| Formula | Symmetry | Case | Method | Remark | Result |
|---|---|---|---|---|---|
| Si(001)-(2×1):H surface (termination intact outside the sites involved) | - | band of the antisymmetric deformation of SiH3 bonded to Ge (2 modes per cell) at the reacting site after the step SiH3CH3(g) → SiH3* + CH3* (at the two atoms of one dimer (bare Ge and bare Ge)), 2.4 nm² cell | GGA-PBEsol | not checked against measurements; the product may have lower forms | surface-normal component of the infrared intensity per cell 0.9 km/mol |
| MgO | Fm-3m | Hf_{Mg}, charge +2, no free-carrier scattering | HSE06 (partly with r2SCAN force constants) + T-matrix and Boltzmann transport | the same calculation in r2SCAN missed its lab check on dopants that give free carriers; the defect's scattering is probably a little low | kL (300 K, defect conc. 1e17 cm⁻³) 54.8 W/mK; κph (T = 300 K, n_def = 1 × 10¹⁸ cm⁻³) 54.4 W/mK; κph (T = 300 K, n_def = 1 × 10¹⁹ cm⁻³) 51.1 W/mK; 300 K lattice thermal conductivity at a defect density of 1E20 cm-3 35.9 W/mK; phonon thermal conductivity at 300 K and a defect density of 1 × 10²¹ cm⁻³ 13.2 W/mK |
| a-Si3N4 with 4.3 NH2/nm² and 4.3 NH/nm² | - | methoxo(methyl)bis(methylcyclopentadienyl)hafnium adsorbed on a full inhibitor layer of acetic acid (bound by AcOH + NH2* → C2H3O2* + NH3; 4.3 per nm²), less one molecule per cell,, 1.16 nm² cell | r2SCAN+rVV10 | not checked against measurements; one patch of a glass that a learned potential made; the slab has a lower form | adsorption energy of the intact molecule, negative when bound -1.07 eV |
| ZnInGaO4 | R3m | Be_{Zn} | r2SCAN meta-GGA | - | QTAIM charge of the Be atom with the defect in the +3 charge state 1.76 e; QTAIM charge of the Be atom with the defect in the 0 charge state 1.77 e |
| monoclinic (P21/c) ZrO2 with Ge on 6.25% of the cation sites and uncompensated vacancies on 3.12% of the O sites | - | stress-free, one quasi-random Zr30Ge2O62 cell | GGA-PBEsol | not checked against measurements | average low-frequency dielectric constant at constant strain 21.3; mean optical dielectric constant 5.43; lowest principal low-frequency permittivity at constant strain, electronic plus ionic 18.4; intermediate principal value of the clamped static dielectric tensor 22.0; greatest principal value of the static relative permittivity tensor at zero strain change 23.4 |
| hydroxyl-terminated α-Al2O3(0001) at a bridging OH coverage of 15.3 nm⁻² | - | surface O atom (bonded to 2 Al, and to Zr of the adsorbate; accepting an H bond from O; level with the adsorbate-free surface's top heavy atom) beside the adsorbed product of the step O-H* + Zr(NMe2)4 → O-Zr(NMe2)3* + HNMe2, coverage 0.73 per nm² | HSE06 ΔSCF on r2SCAN+rVV10 geometries | its lab check passed, but had no case like this; the product may have lower forms | O 1s core-level binding energy (CLBE, from the surface's pre-adsorption vacuum level, aligned to one measured peak) 533.47 eV; O 1s BE shift from the substrate signal -0.69 eV |
| gaseous InHMe | - | name: hydrido(methyl)indium | ωB97M-V//ωB97X-D3(BJ) | - | proportion of In 5p character in the vertically ionised molecular orbital 44 %; proportion of In 5s character in the vertically ionised molecular orbital 24 %; proportion of C 2p character in the vertically ionised molecular orbital 12 %; proportion of H 1s character in the vertically ionised molecular orbital 11 %; proportion of the orbital losing an electron on vertical ionization that is not described by the free atoms' occupied shells 7 %; root-mean-square (RMS) radius of the orbital from which the electron is removed in vertical ionization 1.9 Å |
| star-C4 adsorbed on Co/Si-terminated CoSi(100) | - | star-C4: three bare carbon atoms around a fourth | RPBE//rev-vdW-DF2 | the same calculation in rev-vdW-DF2 missed its lab check | formation energy relative to CH4(g) and H2(g) 9.71 eV |
| CH3C(CH2)(CH3)NH2/Mo(110) adsorption system | - | - | optB88-vdW//rev-vdW-DF2 | the same calculation in rev-vdW-DF2 missed its lab check | formation energy referenced to gas-phase CH4, NH3 and H2 1.40 eV |
| gas-phase reaction WBr4 + NH3 → WBr3(NH2) + HBr | - | - | PBE0-D3(BJ) | not checked against measurements | ΔrH(298 K) 50.9 kJ mol⁻¹; entropy of reaction at 298 K and 1 bar 22 J/(mol K) |
| α-quartz SiO2 | P3_221 | V_{O}-Sn_{Si}, charge 0 | r2SCAN meta-GGA | such values missed their lab check | O 1s BE shift vs. the defect-free crystal in the initial-state approximation (single atom 2.3 Å from the defect centre, 3rd highest in value of 3 environments at this distance) -0.78 eV; initial-state O 1s core-level shift (ΔBE) from pristine bulk for one atom in the shell 2.3 Å from the defect center, ranked 2nd of the shell's 3 site classes by decreasing value -0.59 eV; initial-state O 1s BE shift vs. pristine bulk (one atom at 2.3 Å from the defect center, highest-valued of 3 distinct environments there) -0.51 eV; O 1s EB(defective) − EB(pristine) in the initial-state picture for an atom 2.9 Å from the defect centre 0.44 eV; O 1s ΔBE (initial state, defective minus perfect crystal, 2-atom average at 3.0 Å from the defect center) 0.54 eV; O 1s EB(defective) − EB(pristine) in the initial-state picture for an atom 3.3 Å from the defect centre 0.22 eV |
| gaseous AsHF⁻ | - | anion of: fluorohydridoarsenic | ωB97M-V//ωB97X-D3(BJ) | - | ground-state multiplicity 1 |
| the reaction SiFCH3* → SiCH3* + F* on Ru(0001) | - | - | optB88-vdW//rev-vdW-DF2 | the same calculation in rev-vdW-DF2 missed its lab check | energy barrier for the surface reaction from the adsorbed initial state 0.84 eV |
| the Si vacancy on Pd/Si-terminated Fe2P-type Pd2Si(11-21) | - | top atoms shifted to the lowest form found in the cut's own cell | r2SCAN + transition-state theory with r2SCAN vibrations | this method missed its lab check on pure metals' adatoms; the vibrations may not be converged with the k-points; a lower path may exist; may depend on the cell's size; the crystal distorts easily, so it may depend on the cell; may be far off, as the crystal is nearly unstable; an unusually large prefactor, for which the harmonic approximation is untested | log10 of the defect diffusion coefficient along [11-2] in cm²/s at 300 °C -19.0; decimal logarithm of the thickness-weighted surface mass diffusivity δD in cm³/s at 100 °C, [11-2] direction, in the stoichiometric crystal -48.5; decimal logarithm of the thickness-weighted surface mass diffusivity δD in cm³/s at 300 °C, [11-2] direction, in the stoichiometric crystal -34.2; decimal logarithm of the thickness-weighted surface mass diffusivity δD in cm³/s at 400 °C, [11-2] direction, in the stoichiometric crystal -30.1 |
| OBO/Ir(211) adsorption system | - | - | optB88-vdW//rev-vdW-DF2 | the same calculation in rev-vdW-DF2 missed its lab check | formation energy referenced to gas-phase H2O, BH3 and H2 -3.14 eV |
| reaction N(CH3)2* + N2H4* → HN(CH3)2* + NH2NH* on N-terminated ε-TaN(10-11) | - | - | harmonic transition-state theory on r2SCAN+rVV10//rev-vdW-DF2 | the same calculation in rev-vdW-DF2 missed its lab check on barriers | log10(kf/s⁻¹) at 200 °C, per site at unit coverages 9.5; log10(kf/s⁻¹) at 300 °C, per site at unit coverages 10.0; log10(kf/s⁻¹) at 400 °C, per site at unit coverages 10.4; common logarithm of the rate constant of the back reaction in s⁻¹ per site, at 300 °C and unit coverages 4.9 |